Simulation summary

r2SCAN+rVV10 predicts that the (100) NaSi surface [C2/c, No. 15] has a semi-local DFT electron affinity (EA) of 1.84 eV and an ionization potential (semilocal DFT) of 3.25 eV.
r2SCAN+U gives Zn₂FeP₂O₈ [P3̄, No. 147] (remark: the magnetic order is undecided) a net magnetic moment μ of 0.31 μ_B/atom.
r2SCAN predicts that the (112̄0) BeNi₃Ti₂ surface [P6₃/mmc, No. 194] has a γ_surf of 2.49 J/m2.
r2SCAN gives the (10-17) surface of CaMg4Sn2 [R-3m] (remark: on (10−17), N next to Mg, H to Mg and Sn) a r²SCAN barrier height Eb for dissociative chemisorption of gaseous NH₃ of 0.31 eV, a ΔE‡_diss(NH₃*, r²SCAN) of 1.30 eV and a r2SCAN saddle-point energy for NH₃ dissociation of 0.311 eV.